Computed values

With HSE, we obtain for In4Nb3Hf5 (Cm, #8) a heat of formation of -0.1 eV per atom.
Calculations on Ti3Si4C7 (R3m) with r2SCAN+D3(BJ)-ATM+SOC yield a heat of formation of -0.3 eV per atom.
Calculations on Sc2CF2 (P-3m1) with PET-MAD-S 1.6+D3(BJ) (machine-learned potential) yield a heat of formation of -2.8 eV per atom.
Calculations on Cu3Co7 (Amm2, #38) with optPBE-vdW (remark: doubtful: it includes the strain energy of another functional's geometry) yield a heat of formation of 0.1 eV per atom.